Computed values

Crystal & Space group & Case & Functional & Result \\
\hline
lanthanum gold oxide LaAuO$_{2}$ & R-3m, No. 166 & biaxial ε$_{∥}$ = +1%, (0001) plane & PBEsol & volume 19.1 Å³ per atom \\
potassium lithium oxide K$_{3}$LiO$_{2}$ & Ibam, No. 72 & - & r2SCAN+D3(BJ) & hole mass (harmonic mean over directions) 4.130 m_e \\